Calculated properties

Formula	Symmetry	Theory	Result
Hf4S8Tl	R-3m, rhombohedral	r²SCAN+rVV10	D_calc 5.66 g/cm³; formation energy ΔE_cp relative to the most competing phases 16 meV atom⁻¹; crystal binding energy relative to isolated atoms 5.80 eV per atom; DOS at the Fermi level 0.32 per eV per atom
In3Sb3Sc10	P-62m, hexagonal	r2SCAN	shear modulus of elasticity 52 GPa; modulus of elasticity in tension 127 GPa